Simulation summary

Sr2CaNSb (P4/mmm, no. 123) / PBE (remark: doubtful: it includes the strain energy of another functional's geometry) / formation energy referenced to the Pm-3m phases of Ca3NSb and Sr3NSb 14.09 meV atom⁻¹